| compound | system | functional | remark | result |
|---|---|---|---|---|
| Si(110) surface with its remaining dangling bonds terminated by H | reaction BH3(g) → BH2* + H* (dissociative adsorption) at two bonded surface atoms (bare Si and bare Si), periodic surface cell, 1.25 nm² | r2SCAN+rVV10 | the saddle covers only a later part of the step | transition-state interatomic distance of the B–Si bond made in the reaction 2.01 Å; transition-state interatomic distance of the H–Si bond made in the reaction 1.55 Å; transition-state interatomic distance of the B–H bond broken in the reaction 1.74 Å; lower bound on the imaginary mode frequency at the first-order saddle point 344 cm-1 |
| SiO2 on (110) silicon | Si atom (bonded to 3 O at 1.61 to 1.64 Å and 1 Si at 2.31 Å; 1.5 Å from the defect's centre; 2.1 Å into the amorphous SiO2 from the interface) at an O vacancy (charge 0; 2.5 Å into the amorphous SiO2 from the interface) in a stack | HSE06 ΔSCF | atoms' shifts narrowly missed their lab check; one small model of the interface; the frozen core made Si's shifts 12% too large in test molecules | ΔE_B(Si 2p) relative to the same atom in the defect-free system -0.79 eV |
| zinc and titanium co-doped zinc blende AlN, 12.5 at.% Zn and 12.5 at.% Ti on the cation sublattice | unstressed, disorder represented by a single Al36Zn6Ti6N48 quasirandom cell | r2SCAN+rVV10 | - | mean Al charge state from Bader partitioning, positive for electron loss 2.49 e; mean Ti charge state from Bader partitioning, positive for electron loss 2.02 e; mean Zn charge state from Bader partitioning, positive for electron loss 1.08 e; mean N charge state from Bader partitioning, positive for electron loss -2.26 e |
| the gas-phase dissociation Bi(OH)2⁻ → Bi(OH)⁻ + OH | - | ωB97M-V//ωB97X-D3(BJ) | not checked against measurements | ΔE of dissociation at 0 K 2.90 eV |
| hydroxyl-covered (0001) face of alpha-Al2O3 with 15.3 bridged OH groups/nm² | gain peak (mostly the O-H stretch of hydrogen-bonded OH bonded to two Al and Hf; the higher in wavenumber of 2 such) in the infrared difference spectrum (after less before, reacting groups only, field normal to the surface, 20 cm-1 line width) of the step O-H* + HfCl4 → O-HfCl3* + HCl, supercell cross-section 1.4 nm² | r2SCAN+rVV10 | such values missed their lab check in r2SCAN+rVV10; the product may have lower forms | harmonic vibrational wavenumber ν̃ 3401 cm-1 |
| polar orthorhombic (Pca21) HfO2 with Ce on 6.25% of the cation sites | (001) film at -1% biaxial strain, one quasi-random Hf30Ce2O64 cell, uniform polarization reversal with the polar and spacer layers swapping roles | r2SCAN+rVV10 | - | volume per cation at the transition state 33.16 Å3; theoretical band gap (at the transition state) 2.7 eV |
| thermal ALD of RhAl on Al/Rh-terminated RhAl(110) from [RhCl(PF3)2]2, then Al(CH3CH(CH2)CH3)3 | doses: 10 Pa for 2 s then 100 Pa for 10 s, with 5 s purges | a mean-field microkinetic model on RPBE//rev-vdW-DF2 (worse than guessing on published processes) | this model missed its lab check; growth from the precursor alone may be false; saturation is unsure, as dense layers rebuild the surface; no growth of RhAl; that may be false, as this functional puts deposition too far uphill | net growth per cycle (GPC) of Al at 100 °C 0.00 atoms/nm²; net growth per cycle (GPC) of Rh at 100 °C 0.00 atoms/nm²; net growth per cycle (GPC) of Al at 200 °C 0.00 atoms/nm²; net growth per cycle (GPC) of Rh at 200 °C 0.00 atoms/nm²; net growth per cycle (GPC) of Al at 300 °C 0.00 atoms/nm²; net growth per cycle (GPC) of Rh at 300 °C 0.012 atoms/nm² |
| a 4-atom Sn cluster on α-cristobalite SiO2(101) with 4.9 F per nm² | lowest form found, unreacted with the surface | rev-vdW-DF2 | the same calculation in r2SCAN+rVV10 missed its lab check; the flat form isn't level | energy released per atom when isolated adatoms aggregate into the cluster (positive if exothermic) 2.13 eV; energy required to detach a single atom from the cluster onto the bare surface as an isolated adatom 3.32 eV; fragmentation energy into adsorbed clusters of 2 and 2 atoms 3.76 eV |
| oxygen vacancy (V_O) close to the interface between amorphous Al2O3 and amorphous SiO2 | 2.1 Å deep in a-Al2O3, measured from interface 1 | HSE06 | one site in one model; an unsure charge correction; a lower structure may be missing; this method missed its lab check | E_t − E_v (+2/0), a-Al2O3 3.87 eV |
| a parallel bilayer of MoSe2 in AbA BcB stacking | at +4% biaxial strain, sites lettered from the bottom, anions in capitals | optB86b-vdW | not checked against measurements | theoretical band gap 0.6 eV |
| H interstitial in amorphous In-Ga-Zn-O (In:Ga:Zn = 2:3:1) | independent structural model 7 with 174 atoms | HSE06 | a learned potential made the glass; the activation energy is too high, to judge by measurements | long-range migration barrier from the lowest-energy site, charge state +1 1.44 eV |
| H⁻ production by DEA to gas-phase RuHCl2 with RuCl2 as the neutral fragment | - | PBE0-D3(BJ)//ωB97X-D3(BJ) | not checked against measurements | thermodynamic threshold energy at 0 K 1.66 eV |
| amorphous Ga-Zn-O with Ga:Zn = 2:1 | Zn atom (neighbours O at 1.85, 1.89 and 1.91 Å; nearest metal Ga at 2.89 Å; 4.3 Å from the defect) at an O vacancy (charge +1; the missing O was bonded to 3 Ga; nearest metals Ga at 1.9 Å, Ga at 2.1 Å, Ga at 2.4 Å, Ga at 2.8 Å and Zn at 3.1 Å) | r²SCAN | a learned potential made the glass; this form is never the stable one in HSE06 | atomic s spin population ρ_s in the PAW sphere 0.004 electrons; p-electron spin moment of the atom within its PAW sphere 0.002 electrons; d-orbital spin population in the atom's PAW sphere 0.001 electrons |
| vacuum-separated HfO2 (010) slab containing 5 cation layers and constructed from the monoclinic structure (space group P21/c) | bare surfaces | r2SCAN+rVV10 | this method missed its lab check; it may have no barrier to the lower form; only metastable | relaxation of the metal-layer spacing d_1,2 compared with the bulk crystal (first layer on the side with the higher vacuum energy level) -8.1 %; relaxation of the metal-layer spacing d_2,3 compared with the bulk crystal (first layer on the side with the higher vacuum energy level) 1.4 %; relaxation of the metal-layer spacing d_3,4 compared with the bulk crystal (first layer on the side with the higher vacuum energy level) -0.1 %; relaxation of the metal-layer spacing d_4,5 compared with the bulk crystal (first layer on the side with the higher vacuum energy level) -0.3 % |
| Te-doped 4H-SiC (P6₃mc, 0.781% of Si sites substituted, 3.8×10²⁰ cm⁻³) | uncharged dopants in a regular array, each on a hexagonal site next to 4 carbon atoms, r2SCAN lattice as before doping, 3m symmetry at the dopant, SOC ignored | LAK on r2SCAN geometries | not checked against measurements; another form is close in energy, and other methods may prefer it | doping-induced shift of the lowest level of the split conduction band edge -0.023 eV; spectral weight of the lowest sublevel of the split CBM 66 %; shift of the second-lowest split CBM level upon doping 0.037 eV; unfolding weight of the second CBM sublevel in order of increasing energy 25 % |
| clean GaN(11-20) surface | reaction NH3(g) → NH2* + H* (dissociative adsorption; NH2 goes to the Ga atom and H to the N atom) at two bonded surface atoms (bare Ga and bare N), periodic surface cell, 1.14 nm² | ωB97M-V//r2SCAN+rVV10 | r2SCAN+rVV10 missed its lab check on barriers | activation energy with respect to the adsorbed reactant 1.47 eV; ΔE‡ measured from the infinitely separated reactants -0.26 eV; reverse barrier height E_b,rev 1.15 eV |
| loss of one Cl atom from adsorbed SiClN(CH3)2 to the surface, forming SiN(CH3)2* and Cl*, on Si-terminated Mo5Si3(110) | - | rev-vdW-DF2 | - | Si-Cl bond length in the transition state (breaking bond) 2.89 Å; TS imaginary mode frequency with a frozen slab (absolute value) 60 cm-1; net atomic Bader charges summed over the adsorbate in the transition state -0.50 e; ZPE correction to E_a,fwd -0.01 eV |
| clean GaN(10-10) surface | reaction Sc (adatom) + Ga (top layer) → Sc (top layer) + Ga (adatom) (an adatom's exchange into the top layer), periodic surface cell, 1.32 nm² | rev-vdW-DF2//r2SCAN+rVV10 | not checked against measurements | reaction energy, E(products) − E(reactants) -1.56 eV; reaction energy for forming the product at the most favorable site found -1.63 eV |
| gaseous SiF3(dmp) | name: (3-dimethylaminopropyl)trifluorosilane | ωB97X-D3(BJ) | - | shortest distance from the central silicon atom to a ligand fluorine atom 1.609 Å; center-to-ligand d_max(Si–F) 1.626 Å; Si(center)–C(ligand) distance 1.872 Å; Si–N interatomic distance 2.230 Å; smallest ∠(C–Si–F) 97 deg; maximum bond angle θ(C-Si-F) 126 deg |
| tetragonal (P42/nmc) Hf0.5Zr0.5O2 with Ga on 12.5% of the cation sites and Nb on 12.5% of the cation sites | stress-free, one quasi-random Hf12Zr12Ga4Nb4O64 cell | HSE06 | not checked against measurements; the tetragonal cell is distorted, and is tetragonal only on average | mean high-frequency relative permittivity 4.58 |
| solid W(C5H15N2Si)(NtBu)2Br (C5H15N2Si has SMILES CN(C)[N-][Si](C)(C)C) | ordered representation of a disordered molecular crystal, in space group P21/c, primitive cell containing 4 formula units | r2SCAN-D4//rev-vdW-DF2 | the same calculation in rev-vdW-DF2 missed its lab check on differences between like compounds | energy of sublimation in the static-lattice approximation 104.2 kJ mol⁻¹; enthalpy of sublimation at 298 K, estimated as the static sublimation energy minus 2RT 99.3 kJ mol⁻¹; D4 dispersion contribution to the static sublimation energy 70.6 kJ mol⁻¹ |
| aqueous etch step in which water breaks the Ge-H bond of SiGe (modeled as the cluster GeH(SiH3)F-H) | +3 explicit H2O, pure H2O, associative | PBE0-D3(BJ)/SMD//B3LYP-D4 | this method missed its lab check; ωB97M-V's barriers for Ge and SiGe are far above those from measured etch rates | largest free energy barrier at 25 °C measured from the reactants or any preceding minimum 123.9 kJ mol⁻¹; base-10 logarithm of the per-bond Eyring rate (s⁻¹) in neat water at 25 °C -8.9 |
| isolated slab with 8 metal-atom layers built from bulk ferroelectric Pca21 ZrO2 in the (011) orientation | polarization along c, H2O adsorbed on both sides, 2 per side per 38 Å² surface cell | r2SCAN+rVV10 | not checked against measurements; it may have no barrier to the lower form; only metastable | bond length averaged over cation layer 1 counting inward from the face toward which the polarization points 2.123 Å; bond length averaged over cation layer 2 counting inward from the face toward which the polarization points 2.154 Å; bond length averaged over cation layer 3 counting inward from the face toward which the polarization points 2.126 Å; bond length averaged over cation layer 4 counting inward from the face toward which the polarization points 2.132 Å; bond length averaged over cation layer 5 counting inward from the face toward which the polarization points 2.129 Å; bond length averaged over cation layer 6 counting inward from the face toward which the polarization points 2.138 Å |
| perovskite SrTiO3 with 2 substitutional Ga_Ti and 1 V_O in 4 formula units | lowest arrangement found, stress-free, space group Amm2, pseudocubic axes a ≤ b ≤ c, single domain at 0 K and fixed strain | PBEsol | the same calculation in r2SCAN+rVV10 missed its lab check; the cell is polar, so this may be a frozen ferroelectric's response; omits the quantum motion that keeps real SrTiO3 non-polar | average total (electronic + ionic) dielectric constant 64.8; static dielectric constant along a 51.9; static permittivity ε_b 114; static relative permittivity along the c axis 28.3 |
| CH3CH(CH3)OH on a C54 TiSi2(131) surface terminated by both Si and Ti atoms (indexed with a < b < c) | - | detailed balance with unit sticking on r2SCAN+rVV10//rev-vdW-DF2 | the same calculation in rev-vdW-DF2 missed its lab check on binding energies | log10(k_des/s⁻¹) at 200 °C 0.2; log10(k_des/s⁻¹) at 300 °C 3.0; log10(k_des/s⁻¹) at 400 °C 4.9 |
| adsorbed O atom on O-precovered Ir(111), precoverage 9.7 × 10¹⁴ cm⁻² | cell cross-section 1.03 nm^2 | rev-vdW-DF2 | this method missed its lab check on clean surfaces; the search may have missed a lower arrangement of the layer | formation energy w.r.t. H2O(g) + H2(g) 1.60 eV; ΔΔE_ads vs. clean surface (positive = weaker binding) 1.16 eV |
| In-Ga-Zn oxide (amorphous, 1:1:4 metal atomic ratio) | O atom (bonded to 2 Ga and 1 Zn; 2.77 Å from the defect) at interstitial H (charge -1; as a hydroxyl; nearest metals Ga at 2.4 Å, Zn at 2.5 Å, Zn at 2.6 Å, Ga at 2.8 Å and Ga at 3.0 Å) | HSE06 on r2SCAN geometries | such values missed their lab check; a learned potential made the glass; it may ionize in a larger cell; metals trap two of the electrons, and in HSE06 such forms are almost never as stable as charge +1 | C_Q (e²qQ/h) of ¹⁷O 5.38 MHz |
| 4H-SiC | C-site Bi (BiC), site 2b, first coordination shell 4 × Si, average site–Si distance 1.88 Å | G0W0@r2SCAN + r2SCAN relaxation energies | spin-orbit coupling matters here, and is left out; the host's gap may be too narrow; not converged with the cell's size; not checked against measurements | ε(+/2+) − E_v 0.12 eV |
| oxidation of the Si–Si bond in the silicon cluster model Si(SiH3)2(OH)-SiH3 by HO2⁻ in aqueous solution | 1 further explicit water, etchant at 1 mol/L, multistep oxidation | LC-ωPBE-D3(BJ)/SMD//B3LYP-D4 | this method missed its lab check; the vibrations don't confirm a saddle; with so few waters the separated reactants lie too high, so the etchant seems too reactive | free energy of the second transition state (Si–O bond forming, Si–Si and O–O bonds breaking, hydrogen transfer) with respect to the isolated reactants at 25 °C 21.8 kJ mol⁻¹ |
| SiMe4 adsorbed on Si0.5Ge0.5(100)-(2×1), with one Cl on each dimer atom | 0.82 intact molecules per nm² | rev-vdW-DF2//r2SCAN+rVV10 | not checked against measurements; one random arrangement of the alloy | binding energy to the surface (negative if bound) -0.26 eV |
| amorphous In-Zn-O with In:Zn = 1:3 | O atom (bonded to 1 In and 3 Zn; 3.93 Å from the defect) at an O vacancy (charge +2; the missing O was bonded to 1 In and 3 Zn; nearest metals In at 2.1 Å, Zn at 2.3 Å, Zn at 2.7 Å, Zn at 3.1 Å and Zn at 3.2 Å) | r²SCAN | such values missed their lab check; a learned potential made the glass | C_Q (e²qQ/h) of ¹⁷O 2.91 MHz; asymmetry η_Q of the quadrupole coupling tensor 0.43 |
| adsorbed Ta(CH3)3Cl2 + adsorbed Si → adsorbed Ta(CH3)3Cl + adsorbed SiCl on Si-terminated TaSi2(10-12) | - | harmonic transition-state theory on rev-vdW-DF2 | this method missed its lab check on barriers; a lower path, on which other bonds change too, may exist | base-10 logarithm of the per-site forward rate constant in s⁻¹ at 200 °C and unit coverages -1.9; base-10 logarithm of the per-site forward rate constant in s⁻¹ at 300 °C and unit coverages 0.7; base-10 logarithm of the per-site forward rate constant in s⁻¹ at 400 °C and unit coverages 2.6; log10 of the site-normalized backward rate constant in s⁻¹ at unit coverages, 300 °C -2.4 |